Calculated properties

At the HSE06-D3//r2SCAN+rVV10 level, EtSH adsorbed on 4H-SiC(0001), with one H on each top Si atom (coverage 1.02 per nm², intact) (remark: not checked against measurements) shows an E_slab+ads − E_slab − E_ads,free of -0.35 eV.

At the rev-vdW-DF2 level, Al(CH3)3 adsorbed on Al/Co-terminated CoAl(110) precovered with 14.3 Al per nm² (0.91 nm² cell) (remark: this method missed its lab check on clean surfaces; an adsorbed state may be short-lived; it may split as it lands) shows a chemisorption or physisorption energy (negative if bound) of -1.31 eV and a coverage-induced change in adsorption energy from the clean surface (positive if weaker) of 0.01 eV.

At the rev-vdW-DF2//r2SCAN+rVV10 level, acetic acid adsorbed on amorphous HfO2 with 6.7 OH per nm² (coverage 0.84 per nm², intact) (remark: not checked against measurements; one small patch, and a learned potential made the glass) shows an E_slab+ads − E_slab − E_ads,free of -1.14 eV.

According to RPBE//rev-vdW-DF2, CH3NCH2 adsorbed on N/Ti-terminated TiN(100) (remark: the same calculation in rev-vdW-DF2 missed its lab check) has a chemisorption or physisorption energy (negative if bound) of -0.27 eV and a formation energy taking CH₄(g), NH₃(g) and H₂(g) as reference states of 3.04 eV.